r2SCAN+D3(BJ)-ATM predicts that a neutral aluminum vacancy in AuAlS2 [P2/c, #13] (cell size N_atoms = 32) (remark: doubtful: the moment doesn't fit the electron count, so bands are partly filled on this k-mesh) has a net spin magnetization integrated over the cell of 1.743 μB and a max. atomic spin moment ms of 0.305 μB.
mBEEF predicts that the (010) surface of MgZnS2 [Pmc21] (13.5 Å film) has an E_vac − E_CBM of 3.07 eV.
EV93 gives a neutral nitrogen interstitial in MgCo [Fd-3m, #227] (cell size N_atoms = 24) a density of states within about 0.4 eV of the Fermi energy of 0.885 states/eV per atom, a near-EF spin polarization of -56.47 % and a max. atomic spin moment ms of 1.678 μB.
PBEsol+DMFT predicts that dimanganese boride (Mn2B) [I4/mcm, #140] has a maximum dynamically screened moment of a d shell in the paramagnetic state of 0.350 μB and a maximum instantaneous local moment of a d shell of 1.972 μB.
LDA predicts that a neutral bismuth vacancy in LaNiBi [F-43m, #216] (cell size N_atoms = 24) has a calculated E_LUMO − E_HOMO of 0.000 eV.
r2SCAN gives ZnPb3S4 [Pm-3m] (remark: doubtful: the cell and its end members may not have kept one structure) a ΔE_mix vs. Fm-3m PbS and Fm-3m ZnS of 155.2 meV atom⁻¹.
HSE06 predicts that a neutral boron vacancy (next to 1 As and 3 P) in B3P2As [P3m1, #156] (pure-element reservoirs, 24-atom supercell) (remark: doubtful: it includes the strain energy of another functional's geometry) has a formation enthalpy of 4.01 eV.
PET-OMat-S (machine-learned potential) predicts that W2Co3Pt4 [C2/m, #12] has an E_form of -0.18 eV/atom.
r2SCAN predicts that the (010) honeycomb lithium iridate surface (film thickness 4.2 Å) has an E_surf of 2.83 J m⁻².
r2SCAN predicts that Ir substituting for V in A15 V3Sn [Pm-3n] (1 in 24) has a substitution energy of -1.19 eV.
LDA predicts that a chlorine substitutional on germanium in FeSi-type RuGe (site fraction 1/16) (remark: doubtful) has a net spin magnetization integrated over the cell of 0.357 μB and a max. atomic spin moment ms of 0.045 μB.
optB88-vdW predicts that a neutral zinc-on-magnesium antisite defect in SrMgPt2Zn [I-4m2, #119] (pure-element reservoirs, 25-atom supercell) (remark: doubtful: it includes the strain energy of another functional's geometry) has a formation enthalpy of 0.28 eV.